Computed values

formula; symmetry; method; result
In3Au2Y2; C2/m, No. 12; DFT (r2SCAN); "interband ε2 (0.5 eV) 61; interband ε2 (0.75 eV) 56; interband ε2 (1 eV) 47; interband ε2 (1.25 eV) 36; interband ε2 (1.5 eV) 28; interband ε2 (2 eV) 20"
Zn3FeSc2; R-3m, No. 166; DFT (r2SCAN); "interband ε2 (3 eV) 10; interband ε2 (5 eV) 7.2"